Simulation summary

compound  space group  system  method  remark  reduction of the lattice thermal conductivity at 300 K [%]  added thermal resistivity at 300 K [m K/kW]
sapphire (alumina)  -  tungsten substitutional on aluminum, neutral, 3 unpaired electrons, 1e20 defects/cm³, averaged over directions  HSE06 (partly with r²SCAN force constants) + T-matrix and Boltzmann transport  the same calculation in r2SCAN missed its lab check; leaves out scattering by the defect's spin or reorientation; may not be converged in the phonon mesh  34  14
zinc blende Ge0.5Si0.5  -  oxygen substitutional on germanium, ordered model, neutral, O relaxed off the site, like an interstitial beside a vacancy, 1e20 defects/cm³  PBEsol (partly with r²SCAN force constants) + T-matrix and Boltzmann transport  the same calculation in r2SCAN missed its lab check; from a small supercell, whose images affect the defect strongly; the real, disordered material conducts heat much less well; sensitive to a small gap between the defect's levels  71  23
3C-silicon carbide  -  chlorine interstitial, charge +1, no free-carrier scattering, 1e20 defects/cm³  HSE06 (partly with r²SCAN force constants) + T-matrix and Boltzmann transport  the same calculation in r2SCAN missed its lab check on dopants that give free carriers; the defect's scattering is probably a little low; may not be converged in the phonon mesh; from a small supercell, whose images affect the defect strongly  55  2.2
B1 magnesium oxide  -  antimony substitutional on magnesium, charge +3, no free-carrier scattering, 1e20 defects/cm³  r²SCAN + T-matrix and Boltzmann transport  this method missed its lab check on dopants that give free carriers; the defect's scattering is probably a little low  33  9.0
wurtzite gallium nitride  P63mc  hydrogen interstitial, charge +1, no free-carrier scattering, 1e20 defects/cm³, averaged over directions  r²SCAN + T-matrix and Boltzmann transport  this method missed its lab check on dopants that give free carriers; the defect's scattering is probably a little low; rough, as an atom is too loosely held to be harmonic  58  5.8
cubic diamond (carbon)  -  arsenic interstitial, charge +2, 1 unpaired electron, no free-carrier scattering, 1e20 defects/cm³  HSE06 (partly with r²SCAN force constants) + T-matrix and Boltzmann transport  the same calculation in r2SCAN missed its lab check on dopants that give free carriers; leaves out scattering by the defect's spin or reorientation; from a small supercell, whose images affect the defect strongly  84  2.0
wurtzite aluminum nitride  -  barium substitutional on aluminum, charge -1, no free-carrier scattering, 1e20 defects/cm³, averaged over directions  PBEsol (partly with r²SCAN force constants) + T-matrix and Boltzmann transport  the same calculation in r2SCAN missed its lab check on dopants that give free carriers; the defect's scattering is probably a little low; from a small supercell, whose images affect the defect strongly  71  7.7
zinc blende gallium phosphide  -  titanium substitutional on gallium, charge +1, no free-carrier scattering, 1e20 defects/cm³  r²SCAN + T-matrix and Boltzmann transport  this method missed its lab check on dopants that give free carriers; the defect's scattering is probably a little low  52  10